Calculated properties

| Compound | Symmetry | Theory | Remark | Result |
|---|---|---|---|---|
| TiGeSi | Fdd2 | LDA | doubtful: it includes the strain energy of another functional's geometry | enthalpy of formation -0.58 eV per atom |
| Zr$_{3}$HfSe$_{8}$ | P$\bar{3}$m1 | GLLB-SC | - | hole effective mass m$_{h}$* harmonically averaged over directions 0.412 mₑ |